First-principles data

Si at the hcp Ru Σ13 (31-40)[0001] symmetric tilt boundary, one solute per 0.83 nm² of boundary area; r2SCAN meta-GGA (remark: not checked against measurements; the host has moments that may be an artifact); free-surface segregation energy from a substitutional site in bulk Ru (negative if bound) (solute left where the cleavage finds it) -1.66 eV